DFT results

| Formula | Space group | Case | Functional | Calculated band-gap energy [eV] | experiment |
|---|---|---|---|---|---|
| LaLuCu2O2Se2 | P4mm | - | r²SCAN+D3(BJ)-ATM | 1.54 | - |
| MgCd5Te6 | C222, #21 | - | DD-r²SCANH | 2.17 | - |
| ordered Ga0.75Al0.25P | P-43m, #215 | - | v2-sregTM | 1.70 | - |
| Rh2ZnIn | P4/mmm | on the lattice of Rh2ZnAl | BEEF-vdW | 0.00 | - |
| CdSiGeO5 | C2/c, #15 | - | HISS | 5.09 | - |
| AlO | Immm, #71 | - | HSE06 | 2.84 | - |
| Pb2LaNbO6 | I4/m, #87 | - | MN12-SX | 2.72 | - |
| SrSnV2O8 | P-3m1 | -4.5% biaxial strain in the (11-20) plane, other dimensions held | HSE06 | 5.01 | - |
| ordered Mg0.5Zn0.5SiSb1.5P0.5 | P1, #1 | +0.8% uniaxial strain along [001] | revTPSS | 0.72 | - |
| Ir3Pb2Al | P4/mmm | - | GGA-PBEsol | 0.00 | - |
| scheelite-type LuVO4 | I41/a, #88 | - | HSE06 | 4.30 | LuVO4 (I41/amd): band gap 3.8 eV (single crystal) |
| Ge5HfN8 | R-3m, #166 | - | HSE06 | 2.26 | - |
| Mg2ScAl | P4/mmm, #123 | - | GGA-PBEsol | 0.00 | - |
| CaAu2In | Fm-3m | - | HSE06 | 0.00 | - |
| BTe | Fmm2, #42 | on the lattice of BSe | r²SCAN+D3(BJ) | 0.00 | - |
| zinc-blende HgSe | - | -2% biaxial strain in the (110) plane | PBEsol+D3 | 0.00 | unstrained HgSe (F-43m): band gap 0.0 eV (zero-gap material) |